Calculated properties

Crystal	Symmetry	System	Functional	Result
FeTi6N4	Cmcm	-	r2SCAN	bulk elastic modulus 243 GPa
Pr2MgNi2	P4/mbm	-	r2SCAN	L* 83; color coordinate a* -1; CIE b* 1; CIE 1976 a,b chroma 1
GaCo2La5	I4/mcm, #140	-	r2SCAN	absolute value of the nuclear quadrupole coupling constant of gallium 5.68 MHz; highest nuclear quadrupole resonance frequency of gallium 2.84 MHz
HfGaTlBr6	P-31c, #163	-	r2SCAN+rVV10	average Bader charge of Tl 0.73 e; average Bader charge of Ga 0.71 e; average Bader charge of Hf 2.30 e; average Bader charge of Br -0.62 e
ordered Hf0.5Ti0.5Pd2	C2/m, #12	-	r2SCAN	avg. Im ε_inter for λ from 800 to 2500 nm 22
BiLa2CaN	P4/mmm, #123	-	r2SCAN+rVV10	Im ε_inter at ħω = 0.5 eV 31; Im ε_inter at ħω = 0.75 eV 18; Im ε_inter at ħω = 1 eV 14; Im ε_inter at ħω = 1.25 eV 12; Im ε_inter at ħω = 1.5 eV 6.2; Im ε_inter at ħω = 2 eV 2.1
SrZn6Si2	P4/mmm	-	r2SCAN	free-carrier plasma frequency 5.38 eV; RMS Fermi velocity 9.82 ×10⁵ m/s; ρλ 17.6 ×10⁻¹⁶ Ω m²; smallest intraband plasma frequency 5.08 eV; largest principal value of ω_p 5.95 eV; best-axis ρλ 15.0 ×10⁻¹⁶ Ω m²
Ga5CoTi	P4/mmm, #123	-	r2SCAN	average volume per atom 14.9 Å3/atom
Ag2Na3SbO6	C2/m, #12	-	r2SCAN	number of electrons in occupied 4d states per Ag atom 9.5; silver 4d band centre (filled states only, valence band top at zero) -3.16 eV; number of electrons in occupied 5s states per Sb atom 0.7; antimony 5s band centre (filled states only, valence band top at zero) -8.13 eV; number of electrons in occupied 5p states per Sb atom 1.1; antimony 5p band centre (filled states only, valence band top at zero) -4.91 eV
Zn2AuPd6	P4_2/mnm, #136	-	r2SCAN	electronic DOS at the Fermi energy 0.48 per eV per atom
MoFe2Sr3O9	P-3m1, #164	-	r2SCAN+U	distance between the nearest molybdenum and oxygen atoms 1.91 Å; distance between the nearest iron and oxygen atoms 1.92 Å; distance between the nearest strontium and oxygen atoms 2.72 Å
C13H12Cl2FeN3O3	P-1, #2	-	HSE06	calculated E_g^dir 3.32 eV
MnSiN2	Pna21	-	r2SCAN	elastic modulus c11 315 GPa; elastic modulus c12 130 GPa; elastic modulus c13 106 GPa; elastic modulus c22 319 GPa; elastic modulus c23 134 GPa; elastic modulus c33 364 GPa
V3Si	I-42m, #121	-	r2SCAN	Fermi-level DOS projected onto V 3d orbitals (per eV per V atom) 0.62; Fermi-level DOS projected onto Si 3p orbitals (per eV per Si atom) 0.055
TlWAsO6	Ima2	-	HSE06	calculated band-gap energy 3.68 eV
AuFe4Nb	F-43m, #216	197Au Mössbauer resonance	r2SCAN	gold quadrupole splitting Δ 0.00 mm/s